ThCr2Si2-type Ir2YSi2, at 3 GPa | DFT-r2SCAN | density of electronic states g(E) within roughly 0.2 eV on either side of the Fermi level: 0.309 states/eV per atom
3C-carborundum | DFT-PBE | calculated min. direct gap: 4.556 eV; vs experiment: smallest direct gap = 6.0 eV (3C, 298 K)